First-principles data

When Ni₃Cu₃Sn₂ (space group Amm2) (biaxially strained by +2.4% in the (001) plane) is calculated with PBEsol, the longest distance from Cu to its first shell of neighbours is 2.990 Å and the strain normal to the (001) plane is -2.295 %.
When PtAgCuAl (space group Pmmm) (under uniaxial strain of +2.4% in the [001] direction) is calculated with PBE, the longest distance from Cu to its first shell of neighbours is 2.890 Å and the mean transverse strain is -0.729 %.
When CuGaW₂O₈ (space group P2) (biaxially strained by +0.75% in the (100) plane) is calculated with PBEsol, the longest distance from Cu to its first shell of neighbours is 2.190 Å and the strain normal to the (100) plane is -0.754 %.
When Ag₂Cu₃NiSn₂ (space group Pm) (biaxially strained by -1.2% in the (001) plane) is calculated with PBE, the longest distance from Cu to its first shell of neighbours is 3.236 Å and the strain normal to the (001) plane is 1.728 %.
We ran PBEsol on Cu₆Al₅ (space group C2/c) (biaxially strained by +2% in the (001) plane) and found that its longest distance from Cu to its first shell of neighbours is 2.681 Å and its strain normal to the (001) plane is -2.436 %.
We ran PBE on CuGaSeTe (space group Cc) (biaxially strained by +1% in the (100) plane) and found that its longest distance from Cu to its first shell of neighbours is 2.602 Å and its strain normal to the (100) plane is -0.609 %.
When Cu₂ZnSnSTe₃ (space group P1) (under uniaxial strain of -2.4% in the [001] direction) is calculated with PBEsol, the longest distance from Cu to its first shell of neighbours is 2.582 Å and the mean transverse strain is 0.753 %.
We ran r2SCAN on LiNi₃Cu₃Sn (space group Amm2) (biaxially strained by -2.4% in the (100) plane) and found that its longest distance from Cu to its first shell of neighbours is 2.675 Å and its strain normal to the (100) plane is 1.612 %.